At the PBEsol level, AgPbBi2Te4 (P2/m) (at 2 GPa) shows a density of states within about 0.2 eV of the Fermi energy of 0.426 states/eV per atom.
At the BEEF-vdW level, CuAsSe4 (C2/m) (+1.8% shear strain between [100] and [010]) shows a density of states within about 0.2 eV of the Fermi energy of 0.517 states/eV per atom.
According to HSE06+D3(BJ), In₃Se₄ (R3̄m) (at p = 2 GPa) has a density of states within about 0.2 eV of the Fermi energy of 0.145 states/eV per atom.
According to SCAN+rVV10, In₄BN₂As₃ (R3m) has a density of states within about 0.2 eV of the Fermi energy of 0.144 states/eV per atom.
According to LDA, rock-salt InN (Fm-3m) has a density of states within about 0.2 eV of the Fermi energy of 0.029 states/eV per atom, an arithmetic mean of the Voigt and Reuss shear moduli of 109.7 GPa, a modulus of elasticity (Hill average) of 275.9 GPa, a C11 of 306.3 GPa, a C12 of 130.8 GPa and a C44 of 127.4 GPa.
At the SCAN+rVV10 level, GaCo₂Ge (Fm3̄m) (+2.25% axial strain in the [111] direction) shows a density of states within about 0.2 eV of the Fermi energy of 0.320 states/eV per atom, a mean Fermi speed of 6.140 10⁵ m/s, a spin polarisation near the Fermi level of 19.78 % and a maximum atom-resolved spin moment of 0.822 μ_B.
According to WC, SnAg₈ (I4/mmm) (remark: doubtful) has a density of states within about 0.2 eV of the Fermi energy of 0.238 states/eV per atom.
According to LAK, InNi₂PdSb (P3m1) ((0001) plane strained biaxially by +1%) has a density of states within about 0.2 eV of the Fermi energy of 0.510 states/eV per atom.
At the r2SCAN level, Ga₂Fe₅Cr (I4/mmm) (remark: doubtful: it relaxed to a cell whose proportions differ from the given one's by over 8%) shows a density of states within about 0.2 eV of the Fermi energy of 0.526 states/eV per atom, a spin polarisation near the Fermi level of 7.95 %, an arithmetic mean of the Voigt and Reuss shear moduli of 58.66 GPa, a modulus of elasticity (Hill average) of 155.1 GPa, a C11 of 296.3 GPa and a C12 of 32.78 GPa.
At the PBEsol level, Ba2Au3Pb4As (P-4m2) (on the lattice of Ba2Au3Sn4As) shows a density of states within about 0.2 eV of the Fermi energy of 0.396 states/eV per atom.
At the r2SCAN-L level, GaPdY (P6̄2m) ((0001) plane strained biaxially by -0.8%) (remark: doubtful) shows a density of states within about 0.2 eV of the Fermi energy of 0.675 states/eV per atom and a strain energy per atom of 0.667 meV per atom.
At the r2SCAN level, Zr₃Hf₂N₄ (P3̄m1) ((0001) plane strained biaxially by +1.5%) (remark: doubtful: the average over energy may be far from the value at the Fermi level itself, and can even change the other way) shows a density of states within about 0.2 eV of the Fermi energy of 0.415 states/eV per atom.
At the OFR2 level, AgCu (P4/mmm) (-1.5% uniaxial strain along [110]) shows a density of states within about 0.2 eV of the Fermi energy of 0.282 states/eV per atom, a mean Fermi speed of 10.07 10⁵ m/s, a strain energy per atom of 0.752 meV per atom and a uniaxial stress (+ tensile, − compressive) of -1.004 GPa.
According to r2SCAN-L, 6R-TaS₂ (R3m) (-4.5% biaxial strain parallel to (0001), zero out-of-plane strain) has a density of states within about 0.2 eV of the Fermi energy of 0.536 states/eV per atom.
At the HSE03+SOC level, Bi₅InBa₂ (I4mm) shows a density of states within about 0.2 eV of the Fermi energy of 0.595 states/eV per atom.
According to HSE06, MnBa₂SeO₆ (P4/mmm) (lattice parameters set to Ba₂MnTeO₆ values) has a density of states within about 0.2 eV of the Fermi energy of 0.093 states/eV per atom, a spin polarisation near the Fermi level of 30.61 % and a maximum atom-resolved spin moment of 3.700 μ_B.
At the HSE06 level, Pd₂W₃ (I4/mmm) ((110) plane strained biaxially by +3%) shows a density of states within about 0.2 eV of the Fermi energy of 0.609 states/eV per atom and an average in-plane stress (σxx + σyy)/2 (tensile > 0) of 2.382 GPa.
At the WC level, LaFe2C2 (I4/mmm) shows a density of states within about 0.2 eV of the Fermi energy of 0.677 states/eV per atom.
According to HSE12s, AlY₃Mg₂ (P3̄m1) has a density of states within about 0.2 eV of the Fermi energy of 0.732 states/eV per atom.
According to r2SCAN+rVV10, PdTaTe₄ (Cm) ((100) plane strained biaxially by +0.5%) has a density of states within about 0.2 eV of the Fermi energy of 0.532 states/eV per atom, a strain energy per atom of 0.369 meV per atom and an average in-plane stress (σxx + σyy)/2 (tensile > 0) of 0.470 GPa.
At the r2SCAN+SOC level, MoVHf₃C₅ (Cm) (lattice parameters set to Ti₃VMoC₅ values) shows a density of states within about 0.2 eV of the Fermi energy of 0.260 states/eV per atom.
At the PBEsol level, AlW₆Ta (R3̄m) shows a density of states within about 0.2 eV of the Fermi energy of 0.610 states/eV per atom, an arithmetic mean of the Voigt and Reuss shear moduli of 108.7 GPa, a modulus of elasticity (Hill average) of 288.2 GPa, a C11 of 442.4 GPa, a C12 of 208.9 GPa and a C13 of 179.2 GPa.
At the PBEsol+SOC level, In3AlAs4 (Cmmm) shows a density of states within about 0.2 eV of the Fermi energy of 0.536 states/eV per atom.
At the r2SCAN level, InGaFe (Pmmm) shows a density of states within about 0.2 eV of the Fermi energy of 0.436 states/eV per atom, a mean Fermi speed of 5.030 10⁵ m/s, a spin polarisation near the Fermi level of 10.77 % and a maximum atom-resolved spin moment of 2.202 μ_B.
At the PBEsol level, Pt₃V₂ (Immm) (at p = 6 GPa) shows a density of states within about 0.2 eV of the Fermi energy of 0.794 states/eV per atom.
At the r2SCAN+rVV10 level, CdMg₂GeS₄ (Cm) shows a density of states within about 0.2 eV of the Fermi energy of 0.012 states/eV per atom.
At the r2SCAN+rVV10 level, CsCl-type GaCo ((111) plane strained biaxially by +0.75%) shows a density of states within about 0.2 eV of the Fermi energy of 0.622 states/eV per atom, a mean Fermi speed of 2.626 10⁵ m/s, a strain energy per atom of 1.665 meV per atom and an average in-plane stress (σxx + σyy)/2 (tensile > 0) of 3.045 GPa.
At the HSE06 level, Ni₅Pd₂Fe₂ (C2/m) (+3% biaxial strain parallel to (010), zero out-of-plane strain) shows a density of states within about 0.2 eV of the Fermi energy of 0.345 states/eV per atom, a spin polarisation near the Fermi level of -39.19 % and a maximum atom-resolved spin moment of 3.515 μ_B.
At the r2SCAN level, Co₃FeSc₂ (R3̄m) ((0001) plane strained biaxially by +0.8%) shows a density of states within about 0.2 eV of the Fermi energy of 0.662 states/eV per atom, a spin polarisation near the Fermi level of -48.83 % and a maximum atom-resolved spin moment of 2.638 μ_B.
According to r2SCAN, Cu₄P₂BrCl (I4̄) has a density of states within about 0.2 eV of the Fermi energy of 0.386 states/eV per atom.
According to v2-sregTM, Ta₂IrGe₂ (C2/m) has a density of states within about 0.2 eV of the Fermi energy of 0.414 states/eV per atom.
According to vdW-DF-cx, PtHfSe₄ (C2/m) has a density of states within about 0.2 eV of the Fermi energy of 0.141 states/eV per atom.